fragmentation of adsorbed Mo(PF₃)₅ into Mo(PF₃)₄ and PF₃ adspecies on Si-terminated Mo₃Si(110) by rev-vdW-DF2 (remark: this method puts whole depositions too far uphill; a ligand is bound by another atom than usual) => reaction energy (each species adsorbed separately) -1.78 eV
t-HfO₂:La (P42/nmc) with 6.25% La on the cation sublattice and 1.56% charge-compensating V_O on the O sublattice, stress-free, one quasi-random Hf30La2O63 cell by HSE06 on r²SCAN+rVV10 geometries (remark: not checked against measurements; the tetragonal cell is distorted, and is tetragonal only on average) => highest filled level relative to the polar Pca21 phase's (aligned at the anions) -0.04 eV, lowest empty level relative to the polar Pca21 phase's (aligned at the anions) 0.75 eV
Al substituting for Zn, with H added, near the a-HfO₂/a-InGaZn₄O₇ interface, 6.8 Å into the amorphous InGaZn4O7 from interface 1 by r2SCAN (remark: one site in one model; shallow levels aren't counted) => stable charge across the gap of amorphous InGaZn4O7 2 e
initially bare AlN(10-10), after adsorbing 8.6 F per nm², reaction F(g) → F(surface), 0.93 nm² cell by HSE06//r²SCAN+rVV10 (remark: not checked against measurements; a rebuilt layer, which a real surface needn't reach) => mean reaction energy (from zero up to this coverage) -4.94 eV
amorphous HfO₂ on an amorphous Al₂O₃ substrate, O atom (bonded to 3 Hf at 2.05 to 2.14 Å; 5.8 Å into the amorphous HfO2 from the interface) in a stack by r²SCAN ΔSCF on HSE06 geometries (remark: atoms' shifts narrowly missed their lab check; one small model of the interface) => core-level O 1s binding-energy shift (relative to the mean line inside the amorphous HfO2) -0.38 eV
the aqueous cleavage of the Si-N bond of Si(OH)3-N(SiH3)2 (a cluster model of silicon nitride) by HF with H3PO4, 3 further explicit waters, etchant at 1 mol/L, its parts already together, associative path by ωB97M-V/C-PCM//B3LYP-D4 (remark: this method missed its lab check) => Gibbs energy of the reactant complex relative to the separated reactants (25 °C) 27.5 kJ/mol, Gibbs energy of the first transition state relative to the separated reactants (Si-F forms, 25 °C) 62.8 kJ/mol, Gibbs energy of the first intermediate relative to the separated reactants (adduct, 25 °C) 40.9 kJ/mol, Gibbs energy of the second transition state relative to the separated reactants (2 H transfers, 25 °C) 48.3 kJ/mol, Gibbs energy of the second intermediate relative to the separated reactants (adduct, 25 °C) 26.2 kJ/mol, Gibbs energy of the third transition state relative to the separated reactants (H transfer, 25 °C) 53.3 kJ/mol
gas-phase ion-pair formation e⁻ + Hf(SiMe3)(OMe)3 → Hf(SiMe3)(OMe)2⁺ + OCH3⁻ + e⁻ by r²SCAN-D4//ωB97X-D3(BJ) (remark: not checked against measurements) => thermochemical threshold energy at 0 K 9.52 eV
A-type La₂O₃, Pᵢ, in the lowest form on its migration path by PBEsol (remark: not checked against measurements) => lowest principal value of the elastic dipole (positive if it expands the crystal) (charge -1, Fermi level at the valence band top) 18.4 eV, middle principal value of the elastic dipole (positive if it expands the crystal) (charge -1, Fermi level at the valence band top) 24.2 eV, highest principal value of the elastic dipole (positive if it expands the crystal) (charge -1, Fermi level at the valence band top) 24.2 eV
Al (Fm3̄m), under a constant hydrostatic pressure of 8 GPa, in shear on (111) along [11-2], other stresses relaxed, stress and strain counted from the hydrostatic state by r2SCAN (remark: past the first instability in r2SCAN) => stiffness of the softest long-wavelength acoustic wave (at 17.5% shear strain) 4.5 GPa
bare TiN(100), reaction [C2H6N]* + Ru(EtCp)2 → EtCp* + [C2H6N]Ru(EtCp) (Ru(EtCp)2 = bis(ethylcyclopentadienyl)ruthenium) at a full inhibitor layer of bis(dimethylamino)dimethylsilane (bound by SiMe2(NMe2)2 → SiC4H12N* + C2H6N*; 1.1 per nm²), 1.78 nm² cell, gas at 10 Pa by transition-state theory on r²SCAN+rVV10 (remark: not checked against measurements; from a constrained structure, not a true saddle; with estimated vibrations) => log10 of the prefactor of the reaction from the adsorbed state in s⁻¹ (250 °C) 13.5, log10 of the rate constant of the reaction from the adsorbed state in s⁻¹ (250 °C) -24.4
gas-phase dissociative electron attachment e⁻ + HfI(NMe2)3 → Hf(NMe2)3 + I⁻ by ωB97M-V//ωB97X-D3(BJ) (remark: not checked against measurements) => thermochemical threshold energy at 0 K 1.33 eV
bare (110) face of molybdenum, reaction Ru(tmm)(CO)3 → C7H5O3Ru* + H* (by C-H scission; Ru(tmm)(CO)3 = tricarbonyl(trimethylenemethane)ruthenium) at a full inhibitor layer of acetylacetone (enol) (bound by Hacac → C5H7O2* + ½ H2; 3.3 per nm²), less one molecule per cell,, 1.54 nm² cell, gas at 10 Pa by transition-state theory on rev-vdW-DF2//r²SCAN+rVV10 (remark: not checked against measurements; with estimated vibrations) => Arrhenius activation energy of the reaction from the adsorbed state (250 °C) 0.81 eV, log10 of the rate constant of the reaction from the adsorbed state in s⁻¹ (250 °C) 5.3, log10 of the reverse rate constant in s⁻¹ (250 °C) 2.5, log10 of the reaction probability per collision (250 °C) -8.5